First-principles data

We ran r2SCAN+rVV10 on a slab model of the orthorhombic Pca21 Hf0.5Zr0.5O2 (001) surface (free-standing, 6 cation layers) (unpassivated surfaces, lateral cell optimized, polar direction c, Hf and Zr ordered in alternate layers, areas and face polarities refer to the film as cut) (remark: not checked against measurements; the film left that phase as it relaxed, and what it became depends on the search) and found that its avg. bond length (cation layer no. 1 from the +P surface) is 2.069 Å, its avg. bond length (cation layer no. 2 from the +P surface) is 2.112 Å, its avg. bond length (cation layer no. 3 from the +P surface) is 2.121 Å, its avg. bond length (cation layer no. 4 from the +P surface) is 2.121 Å, its avg. bond length (cation layer no. 5 from the +P surface) is 2.112 Å and its avg. bond length (cation layer no. 6 from the +P surface) is 2.069 Å. We ran r2SCAN+rVV10 on a free-standing HfO2 slab (parent phase: monoclinic P21/c, orientation: (100), cation layers: 6) (NH substituted for O on both faces, 1 per face per 27 Å² cell) (remark: not checked against measurements) and found that its mean bond length in cation plane 1 from each surface, averaged over both sides is 2.089 Å, its mean bond length in cation plane 2 from each surface, averaged over both sides is 2.130 Å and its mean bond length in cation plane 3 from each surface, averaged over both sides is 2.126 Å. We ran r2SCAN+rVV10 on a free-standing (110) film of 6 cation layers cut from tetragonal (P42/nmc) ZrO2 (indexed on a 3.6 × 3.6 × 5.2 Å cell, at -3% biaxial strain, bare) (remark: not checked against measurements; it may have no barrier to the lower form; only metastable) and found that its mean bond length in cation plane 1 from each surface, averaged over both sides is 2.059 Å, its mean bond length in cation plane 2 from each surface, averaged over both sides is 2.138 Å and its mean bond length in cation plane 3 from each surface, averaged over both sides is 2.151 Å.